Calculated properties

rev-vdW-DF2 gives the band of the umbrella of CH3 bonded to C (mixed with the wag of CH2 bonded to C and N; 4 modes per cell) at the reacting site after the step N-H* + Hf(NEtMe)4 → N-Hf(NEtMe)3* + HNEtMe on β-phase Si3N4 (0001) surface with areal densities of 6.0 NH2/nm² and 6.0 NH/nm² (1.5 nm² surface cell) (remark: not checked against measurements; the product may have lower forms) an IR intensity per cell from the dynamic dipole normal to the surface of 9.1 km/mol.
r2SCAN+rVV10 gives the band of the antisymmetric C-H stretch of CH3 bonded to N (the higher in wavenumber of 2 such; 2 modes per cell) at the reacting site after the step O-H* + Hf(NEtMe)4 → O-Hf(NEtMe)3* + HNEtMe on Si(100)-(2×1), with one OH and one H on each dimer, and every OH on the same side of the row (1.2 nm² cell) (remark: not checked against measurements; this method's intensities are noisy on Si and Ge, and weak ones by twofold or more; the product may have lower forms) an IR intensity per cell from the dynamic dipole normal to the surface of 24 km/mol.
r2SCAN+rVV10 predicts that the band of the antisymmetric C-H stretch of CH3 bonded to O (16 modes per cell) on α-cristobalite SiO2(101) with 4.9 OCH3 per nm² (1.6 nm² cell) (remark: not checked against measurements) has an IR intensity per cell from the dynamic dipole normal to the surface of 84 km/mol.
rev-vdW-DF2 gives the band of the O-H stretch of OH bonded to Al (7 modes per cell) on hydroxylated α-Al2O3(0001), with 5.1 terminal OH and 5.1 bridging OH per nm² (1.4 nm² cell) (remark: not checked against measurements) an IR intensity per cell from the dynamic dipole normal to the surface of 170 km/mol.
DFT (PBEsol) gives the band of the bend of OH bonded to two Hf (the highest in wavenumber of 3 such; 2 modes per cell) at the reacting site before the step O-H* + SiMe3(NMe2) → O-SiMe3* + HNMe2 on hydroxylated (001) surface of monoclinic HfO2 with 7.6 bridging OH groups per nm² (1.1 nm² surface cell) (remark: not checked against measurements; rough, from few k-points) an infrared band strength per cell, summed over the two in-plane axes of 320 km/mol.